Simulation summary

Crystal  Symmetry  Theory  Absolute value of the nuclear quadrupole coupling constant of bismuth [MHz]  Bi NQR frequency ν_NQR (highest line) [MHz]  Vzz(O) [×10²¹ V/m²]  ηQ(O)  Absolute value of the nuclear quadrupole coupling constant of oxygen [MHz]  O NQR frequency ν_NQR (highest line) [MHz]
Bi1 Gd1 O3  #148  r²SCAN  436  72.6  4.36  0.64  2.70  0.758